{"compound": "oxygen vacancy (V_O) close to the interface between amorphous Al2O3 and amorphous SiO2", "system": "1.2 Å from interface 1 in a-Al2O3, coordinated by 3 Al", "method": "DFT (r2SCAN)", "remark": "one site in one model; a metastable level in HSE06; a nearby site is lower; a lower state of another sort isn't counted; includes a wider rearrangement of the stack; a lower structure may be missing; the same calculation in HSE06 missed its lab check", "defect level (+2/+1) above EV of a-Al2O3 [eV]": 3.00}
{"compound": "interstitial-type H defect near the boundary of non-crystalline Al2O3 on non-crystalline InGa3Zn2O8", "system": "z = 0.6 Å into a-Al2O3 (z = 0 at interface 1), nearest bonded atoms 1 O at q = +1 and 2 O at q = -1", "method": "hybrid DFT (HSE06)", "remark": "one site in one model; one charge is only metastable; the H stays a proton, with its electrons on the stack's own atoms; this method missed its lab check", "defect level (+1/-1) above EV of a-Al2O3 [eV]": 3.33, "Ec − E(+1/-1), amorphous Al2O3 [eV]": 2.10}